Computed values

[r²SCAN+U] CoO2 (space group P-4m2): crystallographic density Dx = 2.25 g/cm3, E_hull (compound itself excluded from the hull) = 504 meV/atom
[DFT (PBE)] LaRu2Al2B (space group P4/mmm): crystallographic density Dx = 6.64 g/cm3, E_hull (compound itself excluded from the hull) = -43 meV/atom, atomization energy per atom = 5.77 eV per atom, N(EF) = 0.34 per eV per atom
[r2SCAN meta-GGA] Co15Fe2Y2 (space group #166): crystallographic density Dx = 8.08 g/cm3, E_hull (compound itself excluded from the hull) = 14 meV/atom, atomization energy per atom = 4.75 eV per atom, N(EF) = 0.66 per eV per atom
[r2SCAN meta-GGA] lithium thioantimonate (space group #152): crystallographic density Dx = 2.59 g/cm3, E_hull (compound itself excluded from the hull) = 55 meV/atom, atomization energy per atom = 3.33 eV per atom